Computed values

We ran DFT-LDA on MgCo6Ga6 [#191] (remark: doubtful) and found that its magnetization M is 0.22 μB per atom.